DFT results

Calculations on ZrIrIn5 [P4/mmm] with r2SCAN yield a theoretical density of 9.314 g/cc, an average nearest-neighbour interatomic distance of 2.851 Å, a length of lattice vector a of 4.574 Å, a cell parameter along the c axis of 7.307 Å and an avg. NN distance at the Ir site (8 neighbors) of 2.735 Å.
Calculations on MgCuZnCdSe4 [I-4] with r2SCAN yield a theoretical density of 4.944 g/cc, an average nearest-neighbour interatomic distance of 2.459 Å, a length of lattice vector a of 5.823 Å, a cell parameter along the c axis of 11.52 Å, a mean Zn–neighbor distance (4 nearest neighbors) of 2.449 Å and a mean Cd–neighbor distance (4 nearest neighbors) of 2.638 Å.
With r2SCAN+D3(BJ), we obtain for TePI [P3m1] a theoretical density of 5.322 g/cc, an average nearest-neighbour interatomic distance of 2.785 Å, a length of lattice vector a of 3.929 Å, a cell parameter along the c axis of 6.663 Å and an avg. NN distance at the P site (6 neighbors) of 2.826 Å.
With r2SCAN, we obtain for Na2ScBiS4 [P2/m] a theoretical density of 4.027 g/cc, an average nearest-neighbour interatomic distance of 2.721 Å, a length of lattice vector a of 6.834 Å, a lattice parameter b of 3.898 Å, a cell parameter along the c axis of 6.996 Å and an angle between the a and c axes of the conventional cell of 108.7 deg.
Calculations on Ag2TiCl6 [R-3] with r2SCAN yield a theoretical density of 3.729 g/cc, an average nearest-neighbour interatomic distance of 2.407 Å, a length of lattice vector a of 6.548 Å, a cell parameter along the c axis of 17.13 Å and an avg. NN distance at the Ti site (6 neighbors) of 2.356 Å.
With r2SCAN, we obtain for V5Zn [Cmmm] a theoretical density of 6.654 g/cc, an average nearest-neighbour interatomic distance of 2.498 Å, a length of lattice vector a of 4.320 Å, a lattice parameter b of 12.13 Å, a cell parameter along the c axis of 3.048 Å and an avg. NN distance at the Zn site (14 neighbors) of 2.781 Å.
With r2SCAN, we obtain for HfSiGe2O8 [Pmmm] a theoretical density of 6.734 g/cc, an average nearest-neighbour interatomic distance of 1.869 Å, a length of lattice vector a of 2.906 Å, a lattice parameter b of 6.376 Å, a cell parameter along the c axis of 6.386 Å and an avg. NN distance at the Si site (6 neighbors) of 1.875 Å.
Calculations on SrLaZnIn [F-43m] with r2SCAN yield a theoretical density of 5.576 g/cc, an average nearest-neighbour interatomic distance of 3.401 Å, a length of lattice vector a of 7.854 Å and an avg. NN distance at the Sr site (8 neighbors) of 3.401 Å.
Calculations on Li2ZnF4 [I4/mmm] with r2SCAN yield a theoretical density of 3.123 g/cc, an average nearest-neighbour interatomic distance of 1.842 Å, a length of lattice vector a of 3.991 Å, a cell parameter along the c axis of 10.36 Å and an avg. NN distance at the Li site (9 neighbors) of 2.571 Å.
Calculations on Li2PtH6 [Fm-3m] (+2.4% biaxial strain in the (001) plane) with r2SCAN yield a theoretical density of 4.611 g/cc, an average nearest-neighbour interatomic distance of 1.798 Å, a minimum first-shell distance around Li of 2.379 Å, a longest Li–neighbour distance in the first coordination sphere of 2.422 Å and an out-of-plane strain normal to (001) of -1.380 %.
Calculations on CaBi2O6 [P-31m] with r2SCAN yield a theoretical density of 6.938 g/cc, an average nearest-neighbour interatomic distance of 2.145 Å, a length of lattice vector a of 5.534 Å, a cell parameter along the c axis of 5.000 Å and an avg. NN distance at the Ca site (6 neighbors) of 2.410 Å.
Calculations on K2Li2HfTe4 [C222] with r2SCAN yield a theoretical density of 4.147 g/cc, an average nearest-neighbour interatomic distance of 2.975 Å, a length of lattice vector a of 6.567 Å, a lattice parameter b of 14.53 Å, a cell parameter along the c axis of 6.554 Å and an avg. NN distance at the Hf site (4 neighbors) of 2.715 Å.